DFT results

[r²SCAN with independent particles and HSE06's gap, at 193 nm] MgAl10O16 (No. 160), gap: HSE06, wavelength: 193, thickness: 500: refractive index at 193 nm (for photon energies below the direct gap) = 1.84, double refraction at 193 nm (if that is longer than the direct-gap wavelength) = 0.005